Calculated properties

A substitutional B impurity at the Al site in ordered AlSb0.125As0.875 (space group F-43m) (ordered alloy, 16e site, 3 As + 1 Sb neighbours at a mean 2.49 Å) was studied in r²SCAN, where its Bader charge on B for defect charge state q = 0 equals 0.13 e.
B on O's site in Zn2SnO4 (space group P4122) (on the 8d site with 2 Zn + 2 Sn neighbours at a mean 2.11 Å) was studied in r²SCAN, where its Bader charge on B for defect charge state q = +5 equals 2.40 e and its Bader charge on B for defect charge state q = +3 equals 2.40 e.